| Compound | Space group | System | Functional | Remark | Result |
|---|---|---|---|---|---|
| Sr2ScSbO6 | C2/m | - | GAM | doubtful | hole effective mass (harmonic mean over directions) 2.111 mₑ |
| Ti3S3Se2Te | P3m1, no. 156 | - | rVV10 | - | mean atomic volume 22.1 Å³/atom |
| Ta3MoW4 | P4/mmm, no. 123 | - | HSE06 | - | ΔH_f -0.11 eV/atom |
| ordered Ge0.4375Sn0.5625 | P3m1, no. 156 | - | r2SCAN | without LO-TO splitting | highest phonon wavenumber at q = 0 (without LO–TO splitting) 251 1/cm |
| Ca2OS | R-3m, no. 166 | - | optB88-vdW | - | calculated direct gap E_g,dir 2.933 eV |
| SrInF6 | Fm-3m, no. 225 | - | LDA | - | Poisson's ratio (Voigt–Reuss–Hill average) 0.390 |
| Ti2GaC | R3m, no. 160 | - | PBEsol | - | bulk modulus 149 GPa |
| Cs2SiH6 | Fm-3m, no. 225 | - | r2SCAN | - | ΔH_f -0.28 eV/atom |
| MgCd2HgS4 | I-42m, no. 121 | +0.5% (001) biaxial strain | r2SCAN | - | lattice parameter a 5.855 Å; lattice constant c 11.61 Å; theoretical density 4.824 g/cc; mean nearest-neighbor separation 2.490 Å; minimum first-shell distance around Hg 2.575 Å; d_max from Hg to its first coordination shell 2.575 Å |
| white tin (elemental tin) | - | -0.5% axial strain in the [001] direction | LDA+SOC | - | min. optical phonon freq. at Γ (imag. as negative) 45.51 1/cm |
| Mo2Ru3Ni | P3m1, no. 156 | - | PET-OMat-S (machine-learned potential) | without LO-TO splitting | highest phonon wavenumber at q = 0 (without LO–TO splitting) 245 1/cm |
| Nb4Co | I4/m, no. 87 | - | PET-OMat-S (machine-learned potential) | - | mean atomic volume 16.8 Å³/atom |
| InGa5Se5S | Cm, no. 8 | under an applied pressure of 2 GPa | r2SCAN+D3(BJ) | - | mean atomic volume 23.4 Å³/atom |
| ordered Sn0.5Ge0.25Si0.25 | P-4m2, no. 115 | biaxially strained by -1.5% in the (001) plane, cell otherwise fixed | GFN1-xTB (tight binding) | - | strain energy per atom 5.774 meV/atom; avg. in-plane stress (+ = tension) -2.282 GPa |
| BaSrCaFeS6 | F-43m, no. 216 | - | HSE06 | - | density of states N(E) averaged over approximately E_F ± 0.2 eV 0.279 states/eV per atom; spin polarization near the Fermi level -44.36 %; largest local magnetic moment (spin contribution) 3.080 μ_B |
| RuPb | Pm-3m, no. 221 | - | r2SCAN | - | average Fermi velocity 5.801 10⁵ m/s |